formula; symmetry; case; functional; remark; net reaction energy per atom removed [eV]
bulk InF3; R-3c; etch reaction InF3(s) + 3 CH3SH(g) → In(SCH3)3(g) + 3 HF(g); rev-vdW-DF2//r²SCAN+rVV10; only r2SCAN+rVV10 has a lab check's verdict; 1.90
Co(0001) + adatom; -; reaction Co* + 2 Hhfac(g) → Co(hfac)2(g) + H2(g) at the added Co atom (originally bonded to 3 Co), 1.31 nm^2 surface supercell; r²SCAN+rVV10; "not checked against measurements; another spin state is close in energy"; -0.79
(10-10) LaCl3 surface; -; reaction La* + 3 Cl* + Hdmae(g) → La vacancy + LaCl2(dmae)(g) + HCl(g) (dmae = 2-dimethylaminoethoxide) at a top La atom (originally bonded to 8 Cl), 1.96 nm^2 surface supercell; ωB97M-V//r²SCAN+rVV10; r2SCAN+rVV10 missed its lab check on which materials etch; 5.04
(001) CuCl2 surface; -; reaction Cu* + 2 Cl* + CH3SH(g) → Cu vacancy + CuCl(SCH3)(g) + HCl(g) at a top Cu atom (originally bonded to 4 Cl), 1.67 nm^2 surface supercell; r²SCAN+rVV10; "this method missed its lab check on which materials etch; a lower magnetic state may exist"; 3.34
(100) surface of β-ZrF4 with one ZrF4 unit added; -; reaction Zr* + 4 F* + 3 HNMe2(g) → ZrF(NMe2)3(g) + 3 HF(g) at the added Zr atom (originally bonded to 6 F), 1.54 nm^2 surface supercell; rev-vdW-DF2//r²SCAN+rVV10; r2SCAN+rVV10 missed its lab check on which materials etch; 4.74
bulk crystalline MgCl2; R-3m; etch reaction MgCl2(s) + 2 Htfac(g) → Mg(tfac)2(g) + 2 HCl(g) (tfac = trifluoroacetylacetonate); HSE06-D3(BJ)//r²SCAN+rVV10; only r2SCAN+rVV10 has a lab check's verdict; 1.57
ScF3(100) at its fivefold site; -; reaction Sc* + 3 F* + en(g) → Sc vacancy + ScF3(en)(g) (en = ethylenediamine) at a top Sc atom (originally bonded to 5 F), 1.62 nm² cell; r²SCAN+rVV10; "not checked against measurements; includes a rearrangement of the surface; the vacancy's form may be peculiar to r2SCAN+rVV10"; 3.21
solid Ni; Fm-3m; etch reaction Ni(s) + 2 CO(g) → Ni(CO)2(g); RPBE//r²SCAN+rVV10; not checked against measurements; -0.22
GaF3(01-12) (6-fold coordinated site); -; reaction Ga* + 3 F* + HNMe2(g) → Ga vacancy + GaF2(NMe2)(g) + HF(g) at a top Ga atom (originally bonded to 6 F), 2.01 nm^2 surface supercell; r²SCAN+rVV10; this method missed its lab check on which materials etch; 4.90
(100) surface of β-ZrF4 with one ZrF4 unit added; -; reaction Zr* + 4 F* + 2 CH3COOH(g) → ZrF2(CH3COO)2(g) + 2 HF(g) at the added Zr atom (originally bonded to 6 F), 1.54 nm^2 surface supercell; rev-vdW-DF2//r²SCAN+rVV10; r2SCAN+rVV10 missed its lab check on which materials etch; 1.65
fluorinated (-111) surface of monoclinic ZrO2 with 18.0 F atoms per nm²; -; "reaction Zr* + 4 F* + 3 CF3COOH(g) → Zr vacancy + ZrF(CF3COO)3(g) + 3 HF(g) at a top Zr atom (originally bonded to 6 F; already out on the surface, 6.4 Å from its lattice site), rebuilt surface, 1.33 nm² simulation cell"; r²SCAN+rVV10; "this method missed its lab check on which materials etch; the surface has many rebuilt forms, and lower ones may exist; the surface is metastable, as it has a lower form"; 3.07
(-111) HfF4 surface; -; reaction Hf* + 4 F* + Zn(C2H5)2(g) → Hf vacancy + HfF3(C2H5)(g) + ZnF(C2H5)(g) at a top Hf atom (originally bonded to 6 F), 1.78 nm^2 surface supercell; HSE06-D3(BJ)//r²SCAN+rVV10; r2SCAN+rVV10 missed its lab check on which materials etch; 3.81